DFT results

[PBE] orthorhombic SiH2 [Cmcm]: density = 0.81 g/cm³, energy above competing phases = 32 meV/atom, cohesive energy = 3.00 eV/atom
[r²SCAN+U+rVV10] triclinic Pt5Mn2O12 [P-1]: density = 9.06 g/cm³, energy above competing phases = 105 meV/atom
[r²SCAN] KCuAu2S2 [C2/m]: density = 6.07 g/cm³, energy above competing phases = 3 meV/atom, cohesive energy = 3.46 eV/atom
[LAK] K2SrP6 [R-3m]: density = 2.37 g/cm³
[r²SCAN+rVV10] calcite-type InBO3 [R-3c]: density = 5.54 g/cm³, energy above competing phases = -93 meV/atom, cohesive energy = 5.84 eV/atom
[r²SCAN] Ti2IrB2 [P4/mbm]: density = 9.29 g/cm³, cohesive energy = 6.80 eV/atom, states at Fermi level = 0.42 per eV per atom
[HSEsol] tetragonal Cu2SrAs2 [I4/mmm]: density = 6.60 g/cm³, energy above competing phases = 6 meV/atom
[r²SCAN] HfAuAl [Pnma]: density = 12.39 g/cm³, energy above competing phases = 28 meV/atom, cohesive energy = 5.05 eV/atom, states at Fermi level = 0.42 per eV per atom
[r²SCAN] CaZn [Pm-3m]: density = 3.59 g/cm³, energy above competing phases = 22 meV/atom, cohesive energy = 2.01 eV/atom, states at Fermi level = 0.60 per eV per atom; vs expt.: CaZn (CrB type, Cmcm): density = 3.23 g/cm³ (X-ray density, X-ray diffraction)
[r²SCAN+rVV10] rhombohedral BiLi5S4 [R-3m]: density = 3.42 g/cm³, energy above competing phases = 22 meV/atom, cohesive energy = 3.53 eV/atom
[r²SCAN] Na3Tc2PdAs3 [P21/m]: density = 5.67 g/cm³, cohesive energy = 3.60 eV/atom, states at Fermi level = 0.421 per eV per atom
[r²SCAN] triclinic Ti3Fe5O12 [P1]: density = 4.98 g/cm³, energy above competing phases = 22 meV/atom, cohesive energy = 5.91 eV/atom